Formula  Symmetry  Method  Remark  Theoretical energy band gap [eV]
CaAlB3O7  P3m1  DD-r2SCANH  -  9.89
ordered Hg0.5Cd0.5AsP  Pc  DFT-HSE06  -  1.57
Mg2RuO4  Fd-3m  DFT-HSE06  -  2.03
Li2BiSbSe4  Imma  DFT-HSE06  -  1.70
Mg2CdS3  Cmc21  DFT-HSE06  -  3.71
MgHfSb2O8  Immm  DD-r2SCANH with spin-orbit coupling  -  4.78
Lu3Mn5O14  R-3m  r2SCAN+U  -  0.91
GeSb2PTeI3  R3m  rev-vdW-DF2  without spin-orbit coupling  0.46
V8O15F  Pmm2  r2SCAN+U  -  0.00
Ca2Mg2(CN2)N2  R-3m  an optimally tuned hybrid  -  4.62
TmY7Ac8O24  P-1  DFT-HSE06  4f levels left out  5.85
K4Li2WNiAs4  I222  DFT-HSE06  -  0.85